Computed values

| Crystal | System | Functional | Remark | Change in adsorption energy relative to the clean surface (positive = weaker binding) [eV] |
|---|---|---|---|---|
| NH3 on Ru(10-15) with preadsorbed ethylbenzene (1.8 molecules/nm²) | 1.69 nm² cell, PhEt: ethylbenzene | rev-vdW-DF2 | this method missed its lab check on clean surfaces; the clean surface's cell may differ in width | 0.40 |